Crystal & Case & Functional & Remark & Radial force constant of the shortest O–Al pair [eV/Å²] & Radial force constant of the shortest O–Sb pair [eV/Å²] & Bond-stretching force constant between oxygen and its 2nd closest antimony atom [eV/Å²] & k$_{stretch}$(O–Al) for the 2nd–3rd closest Al atoms to O [eV/Å²] \\
\hline
AlSb (aluminium antimonide) & O$_\text{i}$, neutral & r²SCAN & rough, as an atom is too loosely held to be harmonic & 23.6 & 20.1 & 1.0 & 0.2 \\